Simulation summary

When monoclinic BiSb3S4Te2 (Cm, #8) (-1% uniaxial strain parallel to [010]) is calculated with r2SCAN+D3(BJ), the lowest optical-branch frequency at the BZ center (negative for an imaginary mode) is 37.53 cm⁻¹.
We ran LDA on monoclinic Na4H2O2BrCl (Pm, #6) and found that its average electron effective mass is 0.37 m0.
We ran PET-MAD-S 1.6 (machine-learned potential) on NaMg2AlSe4 (I-42m) and found that its elastic constant C44 is 24.25 GPa, its Poisson's ratio (Voigt–Reuss–Hill average) is 0.341, its polycrystalline longitudinal sound velocity is 4.371 km/s, its polycrystalline shear wave velocity is 2.147 km/s and its θD from elastic constants is 241.0 K.
We ran HSE06 on Hg5S2Se3 (Imm2) and found that its calculated energy gap is 0.00 eV.
We ran SOGGA11 on rhombohedral SrAu2Cd (R-3m, #166) and found that its ΔHf is -0.47 eV/atom.
We ran PET-OMAD-S (machine-learned potential) on monoclinic Ag2Al2SeS3 (C2, #5) and found that its mean atomic volume is 21.5 Å³ per atom.
We ran HSE06 on trigonal InAl2P2Sb (P3m1, #156) (remark: doubtful) and found that its calculated Eg^dir is 0.336 eV.
When BaZrCo2 (P4/mmm) is calculated with HSE06, the polycrystalline shear wave velocity is 2.200 km/s and the θD from elastic constants is 258.2 K.
When tetragonal SrAg2GeSi (I4mm, #107) is calculated with PBEsol, the electrical resistivity at 300 K is 11.7 micro-ohm cm.
When tetragonal CoS (P4/nmm, #129) is calculated with PBEsol+SOC, the density of states within about 0.4 eV of the Fermi energy is 0.842 states/eV per atom, the highest spin magnetic moment among all atomic sites is 0.416 μ_B and the maximum absolute local orbital moment is 0.008 μ_B.
When rhombohedral Cd3HgSeTe3 (R3m, #160) is calculated with PBEsol, the mean atomic volume is 32.7 Å³ per atom.
When TeSO4 (Ima2) is calculated with MACE-MPA-0 (machine-learned potential), the mean atomic volume is 16.0 Å³ per atom.